DFT results

Crystal, System, Functional, Remark, Result
Zn_Hf point defect close to the interface of amorphous HfO2 on amorphous InGaZn4O7, "2.5 Å from interface 1 in a-HfO2, coordinated by 7 O", TASK, one site in one model; a metastable level in HSE06; the same calculation in HSE06 missed its lab check, transition level above valence band of amorphous InGaZn4O7 (+1/0) 0.18 eV; transition level above valence band of amorphous InGaZn4O7 (0/-1) 1.02 eV; transition level above valence band of amorphous InGaZn4O7 (-1/-2) 0.46 eV
extra O atom at an interstitial site near the amorphous Al2O3/amorphous InGaZn4O7 interface, "6.4 Å from interface 2 in a-InGaZn4O7, bonded to 3 In for q = 0 and to 3 In for q = -2", r²SCAN, one site in one model; the glass itself may hold the carrier; includes a wider rearrangement of the stack; the defect moves or rebonds away from this site; not converged with the cell's size; its depth differs with its charge; the same calculation in HSE06 missed its lab check, transition level above valence band of amorphous InGaZn4O7 (0/-2) 0.90 eV